[HISS] tetragonal Cu9Zn2Ge (space group P4/mmm): density of states within about 0.4 eV of the Fermi level = 0.186 states/eV per atom
[DFT (PBEsol)] cubic Rb2HgF6 (space group Fm-3m): density of states within about 0.2 eV of the Fermi level = 0.968 states/eV per atom
[HSEsol] rhombohedral LaFeO3 (space group R-3c), moments alternating up-down-up-down: net magnetic moment = 0.0 μB/atom; vs measured: LaFeO3 (orthorhombic perovskite, Pnma): saturation moment per atom 0.0088 μB (single crystal, in a saturating field, weak ferromagnetic moment of canted antiferromagnet, bulk)
[PET-OMAD-S (machine-learned potential)] hexagonal HfTaAl (space group P6_3/mmc): elastic constant C44 = 47.46 GPa, Poisson's ratio (Hill average) = 0.305, longitudinal speed of sound in a polycrystal = 4.261 km/s, transverse speed of sound in a polycrystal = 2.256 km/s, elastic Debye temperature = 286.6 K
[DFT (PBEsol)] Ca2CoAu3 (space group C2/m): density = 10.63 g/cm³, mean distance to the nearest neighbour = 2.816 Å, lattice constant a = 9.179 Å, lattice constant c = 5.357 Å, mean distance from the Au site to its 12 nearest neighbours = 2.958 Å
[PET-MAD-S 1.6 (machine-learned potential)] tetragonal Sc5Zn4Al (space group P4/mmm): elastic constant C44 = 61.94 GPa, Poisson's ratio (Hill average) = 0.247, longitudinal speed of sound in a polycrystal = 5.356 km/s, transverse speed of sound in a polycrystal = 3.104 km/s, elastic Debye temperature = 386.1 K
[MACE-MPA-0 (machine-learned potential)] tetragonal SmFe2C2 (space group I4/mmm), under biaxial strain of -1.5% in the (100) plane: volume = 11 Å³/atom
[DFT-LDA] rhombohedral CaPbC2O6 (space group R-3): theoretical band gap = 4.0 eV
[DFT (PBEsol)] rhombohedral KLiNb2Se6 (space group R3): mean electron effective mass = 0.91 m_e
[MS0] orthorhombic AgSn2Se3 (space group Immm), biaxially strained by +2% in the (001) plane, cell otherwise fixed: density of states within about 0.2 eV of the Fermi level = 0.364 states/eV per atom
[PET-OMat-S (machine-learned potential)] monoclinic Mg2PbSnS4 (space group P2/m): bulk modulus = 61 GPa
[BEEF-vdW] monoclinic TiNb2TaC4 (space group P2/m), in the TiW2TaC4 lattice: theoretical band gap = 0.0 eV
[r²SCAN+D3(BJ)] trigonal Ti3S4SeTe (space group P3m1), under 2 GPa pressure: lattice constant a = 3.441 Å, lattice constant c = 17.32 Å, density = 4.472 g/cm³, mean distance to the nearest neighbour = 2.470 Å, shortest distance from S to its first shell of neighbours = 2.417 Å, longest distance from S to its first shell of neighbours = 2.427 Å
[r2SCAN meta-GGA] hexagonal Sc3NiGa3Ge2 (space group P-62m): lattice constant a = 6.649 Å, lattice constant c = 3.940 Å, density = 6.031 g/cm³, mean distance to the nearest neighbour = 2.587 Å
[r2SCAN meta-GGA] Mg2Hf2SbAs (space group Cmcm): volume = 22 Å³/atom
[r2SCAN meta-GGA] δ-MoN (space group P6_3mc), under 5 GPa pressure: density of states within about 0.4 eV of the Fermi level = 0.363 states/eV per atom
[DFT (PBEsol)] rhombohedral CsNa2P (space group R-3m): formation energy = -0.3 eV/atom
[SevenNet-l3i5 (machine-learned potential)] orthorhombic LuNiAl2 (space group Cmcm): volume = 17 Å³/atom
[PET-MAD-S 1.6 (machine-learned potential)] trigonal InAl3NAs3 (space group P3m1) (remark: doubtful: the cell is unstable against strain in DFT): elastic constant C11 = 58.50 GPa, elastic constant C12 = 116.8 GPa, elastic constant C13 = 46.35 GPa, elastic constant C33 = 171.9 GPa, elastic constant C44 = 31.85 GPa
[CHGNet 0.3.0 (machine-learned potential)] tetragonal W5Ge3 (space group I4/mcm), +3% [100]/[001] shear strain: energy relative to the unstrained cell = 1.243 meV/atom, shear stress = 0.916 GPa
[r²SCAN+D3(BJ)] Y3ScGa4O12 (space group Pm): formation energy = -3.0 eV/atom
[WC] Rb3CrTe4 (space group I-43m), -1% biaxial strain in the (001) plane: net magnetic moment = 0.1 μB/atom
[DFT (PBEsol)] α-WO3 (space group P4/ncc): mean distance to the nearest neighbour = 1.837 Å, shortest distance from W to its first shell of neighbours = 1.772 Å, longest distance from W to its first shell of neighbours = 2.142 Å
[PET-OMAD-S (machine-learned potential)] trigonal CGe13Si2 (space group P3m1): formation energy = 0.2 eV/atom